First-principles data

Within ωB97M-V//ωB97X-D3(BJ), the gas-phase ligand exchange Si(OCH3)4 + SiH3N(CH3)2 → Si(N(CH3)2)(OCH3)3 + SiH3OCH3 (remark: not checked against measurements) is found to have a transition-state enthalpy at 298 K (relative to the separated reactants, singlet path, step 2 of 2) of 24.4 kJ/mol.

Within PBE0-D3(BJ)//ωB97X-D3(BJ), the metathesis reaction MoI₄ + BCl₃ → MoClI₃ + BCl₂I in the gas phase (remark: not checked against measurements) is found to have a transition-state enthalpy at 298 K (relative to the separated reactants, triplet path, step 1 of 2) of 7.5 kJ/mol.

Within PW6B95-D3(BJ)//ωB97X-D3(BJ), the gas-phase reaction Ru(C2H5)Cp(CO)2 + Si(NH2)(OSiH3)3 → Ru(NHSi(OSiH3)3)Cp(CO)2 + C2H6 (second reactant: a molecular model of an amino group on oxide; surface modeled: silicon oxynitride) (remark: not checked against measurements) is found to have a transition-state enthalpy at 298 K (relative to the separated reactants, singlet path, step 3 of 3) of 21.3 kJ/mol.

the gas-phase ligand exchange MoO2(acac)2 + SiH3N(CH3)2 → MoO2(N(CH3)2)(acac) + SiH3OC(CH3)(CHC(CH3)(O)) (acac: acetylacetonate) was studied in PBE0-D3(BJ)//ωB97X-D3(BJ) (remark: not checked against measurements), where its transition-state enthalpy at 298 K (relative to the separated reactants, singlet path, step 2 of 2) equals 22.5 kJ/mol.

Within r2SCAN-D4//ωB97X-D3(BJ), the gas-phase ligand exchange MoO2I2 + TiCl4 → MoO2ClI + TiCl3I (remark: not checked against measurements) is found to have a transition-state enthalpy at 298 K (relative to the separated reactants, singlet path, step 1 of 2) of 23.9 kJ/mol.

the gas-phase reaction of Rh(CH₂CHCH₂)(CO) with H₂S giving the oxidative-addition product RhH(CH₂CHCH₂)(SH)(CO) was studied in PBE0-D3(BJ)//ωB97X-D3(BJ) (remark: the same calculation in ωB97M-V missed its lab check on activation energies; part of the path wasn't followed, so the barrier may be higher), where its transition-state enthalpy at 298 K (relative to the separated reactants, singlet path) equals -93.0 kJ/mol.

Within CCSD(T)//ωB97X-D3(BJ), the metathesis reaction MoOF₄ + BCl₃ → MoOClF₃ + BCl₂F in the gas phase (remark: not checked against measurements; its basis overbinds saddles with such heavy atoms, so the barrier is probably too low) is found to have a transition-state enthalpy at 298 K (relative to the separated reactants, singlet path, step 1 of 2) of -1.5 kJ/mol.

Within ωB97M-V//ωB97X-D3(BJ), the protonolysis reaction RhF₆(g) + CH₃CH₂OH(g) → Rh(CH₃CH₂O)F₅(g) + HF(g) (remark: this method missed its lab check on activation energies; spin-contaminated) is found to have a transition-state enthalpy at 298 K (relative to the separated reactants, doublet path, step 1 of 2) of -105.6 kJ/mol.

Within ωB97M-V//ωB97X-D3(BJ), the gas-phase protolysis Ru(C2H5)Cp(CO)2 + HBr → RuCpBr(CO)2 + C2H6 (remark: this method missed its lab check on activation energies) is found to have a transition-state enthalpy at 298 K (relative to the separated reactants, singlet path, step 1 of 2) of 61.9 kJ/mol.

Within PBE0-D3(BJ)//ωB97X-D3(BJ), the gas-phase conversion of Sc(N(CH₃)₂)3 to Sc(N(CH₃)₂)2(SiH₃) by Si₂H₆ with elimination of SiH₃N(CH₃)₂ (remark: not checked against measurements) is found to have a transition-state enthalpy at 298 K (relative to the separated reactants, singlet path, step 1 of 2) of -30.0 kJ/mol.

Within r2SCAN-D4//ωB97X-D3(BJ), the gas-phase reaction Ru(C2H5)Cp(CO)2 + SiH3OH → Ru(OSiH3)Cp(CO)2 + C2H6 (second reactant: a molecular model of a lone silanol, in its smallest model; surface modeled: silica) (remark: not checked against measurements) is found to have a transition-state enthalpy at 298 K (relative to the separated reactants, singlet path, step 1 of 2) of 149.6 kJ/mol.